Calculated properties

Task: estimate the evGW@r²SCAN result for CsRb5Au2Br4 [C2/m] (-1% biaxial strain in the (001) plane).
Answer: calculated minimum direct energy gap 6.016 eV

Task: estimate the rVV10 result for Hf2TiTe6 [P-3m1] (biaxially strained by -1% in the (0001) plane) (remark: without LO-TO splitting).
Answer: highest-frequency Γ mode without LO–TO splitting 240 cm⁻¹

Task: estimate the HSE06 result for YSc2Ga2N5 [R-3m].
Answer: calculated energy band gap 2.03 eV

Task: estimate the r²SCAN result for NaLuO2 [P63/mmc].
Answer: static relative permittivity 13.7

Q: What does PBEsol give for TiSn3S7Se [R3m]?
A: The atomic volume is 22.7 Å³ per atom.

Task: estimate the PBEsol result for Mn2Fe7 [P-31m] (remark: not the ground state; doubtful: the cells may be in different spin or electronic states, so their differences needn't come from the stated change).
Answer: atomic volume 10.0 Å³ per atom

Q: What does PBEsol give for PtAu [P63/mmc]?
A: The resistivity–mean free path product in the basal plane is 7.323 10⁻¹⁶ Ω m², the ρ0λ along c is 12.42 10⁻¹⁶ Ω m² and the energy relative to the CuPt-type phase is 16.83 meV/atom.

Task: estimate the PET-OMAD-S+D3(BJ) (machine-learned potential) result for InGaZnO4 (IGZO) [R3m] (+2% [0001] uniaxial strain).
Answer: average lattice thermal conductivity at 300 K 18.78 W m-1 K-1, κL (⊥ c, 300 K) 22.91 W m-1 K-1, lattice contribution to the c-axis thermal conductivity at 300 K 10.51 W m-1 K-1 and orientation-averaged phonon thermal conductivity at 300 K for isotopically pure material 19.25 W m-1 K-1

Task: estimate the r²SCAN result for V6CN5 [Amm2].
Answer: atomic volume 9.3 Å³ per atom

Q: What does r²SCAN give for CsLiHgTe2 [Cmme]?
A: The relative permittivity εr (electronic contribution, averaged over directions) is 4.975 and the directionally averaged long-wavelength refractive index is 2.231.

Q: What does HSE06+D3 give for Li2TeIBr5 [Cm] (-1% uniaxial strain along [100])?
A: The wavenumber of the lowest-lying optical phonon at the Brillouin zone centre (negative if imaginary) is 54.04 cm⁻¹.

Task: estimate the PET-MAD-S 1.6+D3(BJ) (machine-learned potential) result for pyrite-type PbO2 [Pa-3] (+4.5% shear strain between [110] and [001]).
Answer: E_strained − E_unstrained 6.103 meV/atom and shearing stress (τ) 3.424 GPa

Q: What does PBEsol give for TaTiGe [P-62m] (lattice parameters set to ZrTiGe values) (remark: doubtful)?
A: The phonon-induced electrical resistivity parallel to the basal plane at 300 K is 173.2 μΩ-cm, the phonon-limited electrical resistivity ρc at 300 K is 259.6 μΩ-cm, the electron-phonon coupling constant λ is 0.525 and the 300 K electron mean free path is 1.709 nm.

Q: What does PBEsol give for TiNi4Cu [F-43m]?
A: The longitudinal wave velocity of the polycrystalline aggregate is 6.426 km s⁻¹, the transverse elastic wave velocity in the polycrystal is 3.519 km s⁻¹ and the ΘD (elastic) is 517.7 K.

Task: estimate the LDA result for InAlPSb [P2221].
Answer: ΔEf -0.21 eV/atom

Q: What does PET-OMAD-S (machine-learned potential) give for Zn3Cu [Pmmm]?
A: The atomic volume is 13.0 Å³ per atom.